{"formula": "Sc4Tc3Ni", "sg": "Im-3m", "case": "spin-orbit: if heavy", "xc": "linear response in r2SCAN", "total EPC strength": 1.46}
{"formula": "Nb8CuCd", "sg": "P4mm", "case": "spin-orbit: if heavy", "xc": "linear response in r2SCAN", "total EPC strength": 0.89}
{"formula": "PdP3", "sg": "Im-3", "case": "spin-orbit: if heavy", "xc": "linear response in r2SCAN", "total EPC strength": 0.65}
{"formula": "Sr3AuSn3", "sg": "C2/m", "xc": "linear response in r2SCAN", "total EPC strength": 0.28}